{"formula": "C12H9Cl5FeN3P3", "sg": "P2_1/m, monoclinic", "xc": "r2SCAN meta-GGA", "r2SCAN E_g w/o SOC [eV]": 2.37}
{"formula": "SrLa2Ta2N6", "sg": "I4/mmm, tetragonal", "xc": "r2SCAN meta-GGA", "shear modulus μ [GPa]": 78.5, "Young modulus [GPa]": 199, "transverse contraction ratio": 0.26, "calculated density [g/cc]": 7.95, "modulus of hydrostatic compression [GPa]": 138, "universal anisotropy index A^U": 0.59}
{"formula": "Sr2AmO4", "sg": "Pbam", "xc": "r2SCAN meta-GGA", "electron DOS mass m_de [m0]": 6.7, "effective conduction band density of states (300 K) [cm⁻³]": 4.3e+20, "energy distance to the next-lowest conduction band with the same spin orientation [eV]": 0.00, "m_h* [m0]": 5.7, "valence-band density-of-states effective mass [m0]": 9.2, "N_v at room temperature [cm⁻³]": 7e+20}
{"formula": "MnNi2Al5", "sg": "I4/mmm", "xc": "r2SCAN meta-GGA", "second-order elastic constant C11 [GPa]": 227, "second-order elastic constant C12 [GPa]": 58.7, "second-order elastic constant C13 [GPa]": 101, "second-order elastic constant C33 [GPa]": 178, "second-order elastic constant C44 [GPa]": 99.5, "second-order elastic constant C66 [GPa]": 96.3}
{"formula": "C26H32F2S2", "sg": "P-1, triclinic", "xc": "r²SCAN+rVV10", "second-order elastic constant C11 [GPa]": 15.3, "second-order elastic constant C12 [GPa]": 5.1, "second-order elastic constant C13 [GPa]": 12.9, "second-order elastic constant C22 [GPa]": 19.8, "second-order elastic constant C23 [GPa]": 10.1, "second-order elastic constant C33 [GPa]": 20.9}
{"formula": "LuNbOs2", "sg": "P4/mmm, tetragonal", "xc": "r2SCAN meta-GGA", "optical reflectivity R at 450 nm [%]": 57, "optical reflectivity R at 550 nm [%]": 56, "optical reflectivity R at 633 nm [%]": 56, "optical reflectivity R at 650 nm [%]": 56}
{"formula": "Mg3Pd2In2", "sg": "R-3m, rhombohedral", "xc": "r2SCAN meta-GGA", "bulk modulus B [GPa]": 76}
{"formula": "Sr2Bi4Sb", "sg": "Fmmm, orthorhombic", "xc": "r²SCAN+rVV10", "(ρλ)_max (worst transport axis) [×10⁻¹⁶ Ω m²]": 20.6}
{"formula": "Mn2SnF6", "sg": "C2/m, monoclinic", "xc": "HSE06 hybrid DFT", "calculated energy gap [eV]": 4.11}
{"formula": "Cu7S4", "sg": "Pnma, orthorhombic", "xc": "r2SCAN meta-GGA", "remark": "metallic, and in good metals electrons carry most of the heat", "K/μ": 4.91, "longitudinal elastic wave velocity (v_l) [km s⁻¹]": 4.48, "shear wave velocity [km s⁻¹]": 1.79, "Debye sound velocity v_D [km s⁻¹]": 2.03, "characteristic Debye temperature Θ [K]": 244, "glass limit of κ_lat [W m⁻¹ K⁻¹]": 0.73}
{"formula": "Hg3ZnCl8", "sg": "R-3m, rhombohedral", "xc": "HSE06 hybrid DFT", "calculated E_g^dir [eV]": 3.40, "calculated band-gap energy (incl. SOC) [eV]": 3.37, "calculated smallest direct gap including spin–orbit coupling (SOC) [eV]": 3.37}
{"formula": "Ba2Ag3In4Al", "sg": "P-4m2, tetragonal", "xc": "r2SCAN meta-GGA", "plasma frequency ω_p [eV]": 4.39, "root-mean-square Fermi velocity [×10⁵ m/s]": 6.42, "ρλ [×10⁻¹⁶ Ω m²]": 17.0, "minimum plasma frequency [eV]": 3.29, "highest plasma frequency ω_p in any direction [eV]": 4.85, "ρλ along the most favorable axis [×10⁻¹⁶ Ω m²]": 13.6}
{"formula": "Sr2HfCl8", "sg": "C2/m", "xc": "r²SCAN+rVV10", "mean Bader atomic volume of strontium [Å³]": 19.0, "mean Bader atomic volume of hafnium [Å³]": 11.3, "mean Bader atomic volume of chlorine [Å³]": 32.2}
{"formula": "ScCo6Si6", "sg": "P6/mmm", "xc": "r2SCAN meta-GGA", "remark": "metallic, and in good metals electrons carry most of the heat", "K/μ": 1.47, "longitudinal elastic wave velocity (v_l) [km s⁻¹]": 8.08, "shear wave velocity [km s⁻¹]": 4.83, "Debye sound velocity v_D [km s⁻¹]": 5.34, "characteristic Debye temperature Θ [K]": 701, "glass limit of κ_lat [W m⁻¹ K⁻¹]": 1.9}
{"formula": "Ca6CuSb2", "sg": "P-62m, hexagonal", "xc": "r²SCAN+rVV10", "absorptive part of the interband relative permittivity at 0.5 eV": 15, "absorptive part of the interband relative permittivity at 0.75 eV": 20, "absorptive part of the interband relative permittivity at 1 eV": 22, "absorptive part of the interband relative permittivity at 1.25 eV": 31, "absorptive part of the interband relative permittivity at 1.5 eV": 15, "absorptive part of the interband relative permittivity at 2 eV": 7.3}
{"formula": "V5Zn", "sg": "Cmmm, orthorhombic", "xc": "r2SCAN meta-GGA", "average net Bader charge per V atom [e]": 0.10, "average net Bader charge per Zn atom [e]": -0.51}